Formula & System & Theory & Remark & Result \\
\hline
a free-standing (-101) film of 8 cation layers cut from monoclinic (P21/c) Hf0.5Zr0.5O2 & Hf and Zr in alternate planes, with 4 H2O taken up on each face per 35 Å² cell & r2SCAN on r2SCAN+rVV10 geometries & not checked against measurements; some molecules are loosely bound and turn easily; sensitive to the arrangement of H & vacuum-level difference ΔE$_{vac}$ between the two sides (absolute value) 0.00 eV \\
isolated slab with 8 metal-atom layers built from bulk P21/c ZrO$_2$ in the (110) orientation & 1 NH$_3$ adsorbed on each surface per 39 Å² cell & r2SCAN+rVV10 & not checked against measurements; sensitive to the arrangement of H & vacuum-level difference ΔE$_{vac}$ between the two sides (absolute value) 0.00 eV; change in ionization potential relative to the bare film (from the bulk VBM, averaged over both surfaces) -1.21 eV \\
freestanding HfO$_2$ membrane with (110) faces and 8 cation layers, derived from the polar oIII polymorph (Pca2_1) & polar along c, each face carrying 5 H$_2$O per 36 Å² surface cell & r2SCAN+rVV10 & not checked against measurements; some molecules are loosely bound and turn easily; sensitive to the arrangement of H & vacuum-level difference ΔE$_{vac}$ between the two sides (absolute value) 0.20 eV; change in ionization potential relative to the bare film (from the bulk VBM, averaged over both surfaces) -0.42 eV \\